DFT results

We ran rev-vdW-DF2 on an adlayer of SiH on Si/Ti-terminated C54-TiSi2(131) (axes a < b < c) (1.11 nm² cell) (remark: at best metastable in rev-vdW-DF2) and found that its Φ at 10.9 adsorbates per nm² is 4.46 eV and its Δq_Bader per adsorbate (mean, negative for electron gain) at 10.9 nm⁻² is -0.13 e.
When an unsupported nanowire of diameter 0.57 nm with its axis along [111], made of Cu (Fm-3m) (14 atoms per period) is calculated with RPBE on rescaled r²SCAN geometries (remark: this method missed its lab check on elements' work functions), the work function is 4.07 eV.
When coherently strained V on W(110) (film thickness 1 ML) is calculated with r²SCAN+rVV10, the work function is 4.52 eV, the shortest distance between the first layer and substrate W atoms is 2.56 Å, the QTAIM (Bader) charge per atom of the first layer is 0.31 e, the absolute Hirshfeld spin moment per atom of the top layer is 0.78 μB and the d-band center of the top layer relative to the Fermi level is 0.64 eV.
We ran rev-vdW-DF2//r²SCAN+rVV10 on initially bare Rh(100), after adsorbing 13.9 O per nm² (1.15 nm² cell) (remark: a rebuilt layer, which a real surface needn't reach; r2SCAN+rVV10 missed its lab check on level shifts) and found that its work function is 6.67 eV and its work function change relative to the unmodified surface is 1.29 eV.
When an overlayer of NH2 species on the ScSi(010) slab terminated by both Sc and Si atoms (bulk axes c < a < b) (in-plane cell area 1.16 nm²) is calculated with rev-vdW-DF2 (remark: the surface itself rearranges; may be far too high, as forms that rebuild the surface were set aside), the Φ at 12.0 adsorbates per nm² is 2.55 eV, the Δq_Bader per adsorbate (mean, negative for electron gain) at 12.0 nm⁻² is -0.68 e, the Φ at 12.9 adsorbates per nm² is 2.53 eV, the Δq_Bader per adsorbate (mean, negative for electron gain) at 12.9 nm⁻² is -0.68 e, the Φ at 13.8 adsorbates per nm² is 2.37 eV and the Δq_Bader per adsorbate (mean, negative for electron gain) at 13.8 nm⁻² is -0.69 e.
When an adlayer of SiF on the Si-terminated (110) surface of Mo3Si (in-plane cell area 1.35 nm²) is calculated with rev-vdW-DF2, the Φ at 0.7 adsorbates per nm² is 4.97 eV, the Δq_Bader per adsorbate (mean, negative for electron gain) at 0.7 nm⁻² is -0.19 e, the Φ at 3.0 adsorbates per nm² is 5.48 eV, the Δq_Bader per adsorbate (mean, negative for electron gain) at 3.0 nm⁻² is -0.14 e, the Φ at 5.9 adsorbates per nm² is 5.90 eV and the Δq_Bader per adsorbate (mean, negative for electron gain) at 5.9 nm⁻² is -0.07 e.
When coherently strained Nb on Ti(0001) (3 ML coverage) is calculated with r²SCAN+rVV10 (remark: the slab's magnetism may be an artefact), the work function is 4.75 eV, the shortest distance between the first layer and substrate Ti atoms is 2.80 Å, the absolute Hirshfeld spin moment per atom of the top layer is 0.00 μB and the d-band center of the top layer relative to the Fermi level is 0.91 eV.
When aluminum (100) surface, bare before adsorption, with 3.1 × 10¹⁴ O atoms/cm² adsorbed (surface area of 1.27 nm² per cell) is calculated with RPBE//r²SCAN+rVV10 (remark: a rebuilt layer, which a real surface needn't reach; r2SCAN+rVV10 missed its lab check on level shifts), the work function is 4.08 eV and the work function change relative to the unmodified surface is -0.16 eV.